First-principles data

compound & method & remark & result \\
\hline
WSe2 with 15% MoSe2, doped with 10^20.5 cm⁻³ Nb, grown at 850 °C with anion share 0.6 and 10^−3 bar of hydrogen, annealed at 775 °C & our DFT code (r2SCAN) & - & log10 of the holes per cm³ 20.50; log10 of the solubility per cm³ 20.89; supersaturation -0.222 eV \\
CuI with Na impurities at 10^18 cm⁻³, grown at 250 °C under conditions corresponding to 0.9 on a scale from anion-poor (0) to anion-rich (1) & VASP (PBEsol with hybrid band edges) & - & log10 of the holes per cm³ 19.05; acceptor level 0.150 eV; log10 of the compensating charge per cm³ 16.93; log10 of the solubility per cm³ 16.32; supersaturation 0.175 eV \\
Zn-doped (10^19.2 cm⁻³) GaSb alloyed with 20% GaAs and grown at 680 °C with an anion share of 0.42 & HSE (33% exact exchange) defect energies in mass action & - & log10 of the holes per cm³ 19.20; log10 of the compensating charge per cm³ 12.95; supersaturation -0.534 eV \\
Ge, doped with 10^18.1 cm⁻³ Ga, grown at 575 °C & our DFT code (r2SCAN) & - & log10 of the holes per cm³ 18.33; acceptor level 0.00847 eV; log10 of the solubility per cm³ 20.73; supersaturation -0.918 eV \\
GaP doped to 10^17.7 cm⁻³ with magnesium, grown at 700 °C in 10^−2 bar of hydrogen with the anion chemical potential a fraction 0.2 of the way from the anion-poor to the anion-rich limit, and subsequently annealed at 500 °C & VASP (PBEsol with hybrid band edges) & - & log10 of the holes per cm³ 17.33; acceptor level 0.0392 eV; supersaturation 0.212 eV \\
BAs with Be impurities at 10^19.2 cm⁻³, grown at 900 °C under conditions corresponding to 0.5 on a scale from anion-poor (0) to anion-rich (1) & VASP (PBEsol with hybrid band edges) & - & log10 of the holes per cm³ 19.20; acceptor level 0.0474 eV; supersaturation -0.0101 eV \\
GaSb with Zn impurities at 10^20.6 cm⁻³, grown at 700 °C under conditions corresponding to 0.73 on a scale from anion-poor (0) to anion-rich (1) & HSE (33% exact exchange) defect energies in mass action & - & log10 of the holes per cm³ 20.57 \\
hexagonal 4H-SiC with Al at a doping level of 10^19.9 cm⁻³ (growth conditions: 2000 °C, anion share 1) & HSE06 defect energies in mass action & - & log10 of the holes per cm³ 18.78; supersaturation -0.148 eV \\
GaAs doped to 10^18.2 cm⁻³ with zinc, grown at 550 °C in 10^−1 bar of hydrogen with the anion chemical potential a fraction 0.4 of the way from the anion-poor to the anion-rich limit, and subsequently annealed at 475 °C & VASP (PBEsol with hybrid band edges) & - & log10 of the holes per cm³ 18.16; log10 of the compensating charge per cm³ 12.55; supersaturation -0.305 eV \\
AlAs:Cd,Te with 20% GaAs ([Cd] = 10^19 cm⁻³, [Te] = 10^18.7 cm⁻³, growth temperature 900 °C, anion share 0.85) & our DFT code (r2SCAN) & - & log10 of the holes per cm³ 17.89; log10 of the solubility per cm³ 19.30; supersaturation -0.0238 eV \\
arsenic-doped ZnTe containing 10 mol% CdTe, with a dopant concentration of 10^16.65 cm⁻³, after growth in 10^0 bar of hydrogen at 1000 °C and anion share 0.2 & VASP (PBEsol with hybrid band edges) & - & log10 of the holes per cm³ 17.12; acceptor level 0.0519 eV; log10 of the solubility per cm³ 19.55; supersaturation -1.28 eV \\
Ge co-doped with Ga (10^19.5 cm⁻³) and Sn (10^20 cm⁻³) and grown at 900 °C & our DFT code (r2SCAN) & - & log10 of the holes per cm³ 19.50; log10 of the solubility per cm³ 20.94; supersaturation -0.376 eV \\
4H-SiC co-doped with Al (10^20.1 cm⁻³) and Ge (10^19.8 cm⁻³) and grown at 2100 °C with an anion share of 1 & HSE06 defect energies in mass action & - & log10 of the holes per cm³ 19.06; log10 of the compensating charge per cm³ 17.04; supersaturation -0.0855 eV \\
GaSb with Be impurities at 10^19.65 cm⁻³, grown at 700 °C under conditions corresponding to 0.54 on a scale from anion-poor (0) to anion-rich (1) & VASP (PBEsol) & - & log10 of the holes per cm³ 19.71; acceptor level 0.0100 eV; log10 of the compensating charge per cm³ 15.08; log10 of the solubility per cm³ 20.41; supersaturation -0.377 eV \\
ZnTe doped to 10^18.5 cm⁻³ with arsenic, grown at 600 °C in 10^0 bar of hydrogen with the anion chemical potential a fraction 0.1 of the way from the anion-poor to the anion-rich limit, and subsequently annealed at 375 °C & VASP (PBEsol) & - & log10 of the holes per cm³ 18.36; supersaturation -0.606 eV \\
SnSe with K impurities at 10^19.4 cm⁻³, grown at 400 °C under conditions corresponding to 1 on a scale from anion-poor (0) to anion-rich (1) & VASP (PBEsol with hybrid band edges) & - & log10 of the holes per cm³ 19.40; log10 of the compensating charge per cm³ 14.43; supersaturation 0.123 eV \\
WS$_2$ doped to 10^20.5 cm⁻³ with tantalum, grown at 950 °C in 10^−3.5 bar of hydrogen with the anion chemical potential a fraction 0.7 of the way from the anion-poor to the anion-rich limit, and subsequently annealed at 425 °C & HSE06 defect energies with mass action & hydrogen from H2 or its compound with the anion, whichever gives it the lower chemical potential & log10 of the holes per cm³ 20.50; supersaturation -0.0951 eV \\
10^19.47 cm⁻³ Ga-doped silicon grown at a temperature of 1000 °C & our DFT code (r2SCAN) & - & log10 of the holes per cm³ 19.47; supersaturation -0.336 eV \\
CdTe with P impurities at 10^17.2 cm⁻³, grown at 700 °C under conditions corresponding to 0.5 on a scale from anion-poor (0) to anion-rich (1) & VASP (PBEsol with hybrid band edges) & - & log10 of the holes per cm³ 17.13; log10 of the compensating charge per cm³ 15.88; supersaturation -0.121 eV \\
GaSb with Zn impurities at 10^20.7 cm⁻³, grown at 700 °C under conditions corresponding to 0.85 on a scale from anion-poor (0) to anion-rich (1) & our DFT code (r2SCAN) & - & log10 of the holes per cm³ 20.70; acceptor level 0.0106 eV; log10 of the solubility per cm³ 20.81 \\
Ge with 10% Si, doped with 10^20.47 cm⁻³ Ga, grown at 400 °C & HSE (25% exact exchange in Si, 33% in Ge) defect energies with mass action & - & log10 of the holes per cm³ 20.47; log10 of the solubility per cm³ 20.08 \\
BP with Be impurities at 10^18.25 cm⁻³, grown at 1100 °C under conditions corresponding to 1 on a scale from anion-poor (0) to anion-rich (1) & VASP (PBEsol with hybrid band edges) & - & log10 of the holes per cm³ 18.00; acceptor level 0.0792 eV; log10 of the compensating charge per cm³ 15.87; supersaturation -0.0179 eV \\
10^17.1 cm⁻³ Ga-doped Si–40 at.% Ge grown at a temperature of 475 °C & VASP (PBEsol with hybrid band edges) & - & log10 of the holes per cm³ 17.07; supersaturation -0.514 eV \\
MoS2, doped with 10^19 cm⁻³ Nb, grown at 700 °C with anion share 0.6 & HSE06 defect energies in mass action & - & log10 of the holes per cm³ 17.91; supersaturation -0.526 eV \\